We ran r²SCAN on Ca3Sc2(SeO3)6 in R-3c (at 600 K) and found that its lattice thermal conductivity is 1.1 W m⁻¹ K⁻¹, its isotopically pure κ_ph is 1.1 W m⁻¹ K⁻¹, its lattice thermal conductivity including grain-boundary scattering (100 nm grains) is 1.0 W m⁻¹ K⁻¹, its lattice thermal diffusivity α_L is 0.43 mm²/s, its C_V is 2.57 MJ/(m³ K) and its heat-capacity-weighted anharmonic phonon linewidth as a percentage of frequency is 6.1. We ran r²SCAN on rhombohedral Nb2Ru3Sn2 in R3m (at 600 K) and found that its lattice thermal conductivity is 5.1 W m⁻¹ K⁻¹, its isotopically pure κ_ph is 5.2 W m⁻¹ K⁻¹, its lattice thermal conductivity including grain-boundary scattering (100 nm grains) is 3.8 W m⁻¹ K⁻¹, its lattice thermal diffusivity α_L is 2.2 mm²/s, its C_V is 2.33 MJ/(m³ K) and its heat-capacity-weighted anharmonic phonon linewidth as a percentage of frequency is 1.0. We ran r2SCAN+rVV10 on AgScTe2 in P-3m1 (at 300 K) and found that its phonon thermal conductivity along the a axis is 1.1 W m⁻¹ K⁻¹, its b-axis lattice thermal conductivity is 1.1 W m⁻¹ K⁻¹ and its lattice thermal conductivity along [001] is 0.81 W m⁻¹ K⁻¹. When orthorhombic MgVO3 in Cmcm (at 600 K) is calculated with r2SCAN+U, the lattice thermal conductivity is 5.5 W m⁻¹ K⁻¹, the isotopically pure κ_ph is 5.5 W m⁻¹ K⁻¹, the lattice thermal conductivity including grain-boundary scattering (100 nm grains) is 4.2 W m⁻¹ K⁻¹, the lattice thermal diffusivity α_L is 2.0 mm²/s, the C_V is 2.70 MJ/(m³ K) and the heat-capacity-weighted anharmonic phonon linewidth as a percentage of frequency is 4.1.